According to PET-MAD-S 1.6+D3(BJ) (machine-learned potential), ordered Al0.5Ga1.5Se2Te (space group #8) has a lowest optical phonon frequency at Γ (imaginary shown as negative) of 47.70 cm^-1.

According to HSE06, SnTaBa2O6 (space group #225) has a lowest optical phonon frequency at Γ (imaginary shown as negative) of -88.47 cm^-1.

At the PBEsol level, PbHgCs2Cl6 (space group #225) shows a lowest optical phonon frequency at Γ (imaginary shown as negative) of -35.97 cm^-1.

At the BEEF-vdW level, MgHfZn2 (space group Fm-3m) shows a lowest optical phonon frequency at Γ (imaginary shown as negative) of 135.4 cm^-1.

At the HISS level, ZrSc2CuO (space group #123) shows a lowest optical phonon frequency at Γ (imaginary shown as negative) of 114.2 cm^-1.

At the r2SCAN+rVV10 level, V2PtS2Se4 (space group P3m1) shows a lowest optical phonon frequency at Γ (imaginary shown as negative) of -78.66 cm^-1.

At the PBEsol level, GaSr2Ba (space group #99) shows a lowest optical phonon frequency at Γ (imaginary shown as negative) of 48.46 cm^-1, a phonon resistivity ρph perpendicular to c at T = 300 K of 48.14 uOhm cm, a ρc (phonon-limited, 300 K) of 73.34 uOhm cm, an EPC constant λ of 0.282 and a mean free path le of conduction electrons at 300 K of 6.411 nm.

At the PBEsol level, InGaZnO4 (space group Imma) shows a lowest optical phonon frequency at Γ (imaginary shown as negative) of 86.69 cm^-1, an orientation-averaged phonon thermal conductivity at 300 K of 13.44 W m⁻¹ K⁻¹ and a direction-averaged lattice contribution to the thermal conductivity at 300 K with every element isotopically pure of 13.55 W m⁻¹ K⁻¹.

According to HSE06, Ga2NiCuCa (space group #119) has a lowest optical phonon frequency at Γ (imaginary shown as negative) of 39.88 cm^-1.

At the PET-OMAD-S (machine-learned potential) level, NbTiGe4 (space group #22) shows a lowest optical phonon frequency at Γ (imaginary shown as negative) of 106.7 cm^-1.

According to PET-OMat-S (machine-learned potential), BiSr4Te2Br (space group #139) has a lowest optical phonon frequency at Γ (imaginary shown as negative) of 42.84 cm^-1.

At the PBEsol level, TaWC2 (space group #25) shows a lowest optical phonon frequency at Γ (imaginary shown as negative) of 148.3 cm^-1.